ZrSeTe (#10); r2SCAN+D3(BJ); density of states within about 0.4 eV of the Fermi level 0.167 states/eV per atom; energy relative to the C2/m order 7.502 meV/atom
CsCrS2 (Immm), no spin; DFT-PBEsol; density of states within about 0.4 eV of the Fermi level 0.837 states/eV per atom; energy relative to the ferromagnetic start 10.66 meV per Cr atom
ScTiHf2Pd12 (I4/mmm), -1.5% uniaxial strain along [100]; SOGGA; density of states within about 0.4 eV of the Fermi level 0.192 states/eV per atom; energy relative to the unstrained cell 3.036 meV/atom; uniaxial stress, positive in tension -4.441 GPa
Ta2Mo9 (C2/m); vdW-DF3-opt2; density of states within about 0.4 eV of the Fermi level 0.538 states/eV per atom
Cu2CoGaSe4 (#42), spins parallel; DFT-PBEsol; density of states within about 0.4 eV of the Fermi level 0.535 states/eV per atom; spin polarisation near the Fermi level -6.71 %; largest spin moment on one atom 1.804 μB
HfCo8 (#139), no spin; DFT-PBEsol; density of states within about 0.4 eV of the Fermi level 2.128 states/eV per atom; energy relative to the ferromagnetic start 124.8 meV per Co atom
La2Fe17 (#166), +2% biaxial strain in the (0001) plane, other dimensions held; DFT-HSE06; density of states within about 0.4 eV of the Fermi level 0.431 states/eV per atom; spin polarisation near the Fermi level -40.48 %; largest spin moment on one atom 3.077 μB
Sr2RuMnO6 (#127); DFT-PBEsol; density of states within about 0.4 eV of the Fermi level 0.430 states/eV per atom; spin polarisation near the Fermi level 23.57 %; largest spin moment on one atom 2.513 μB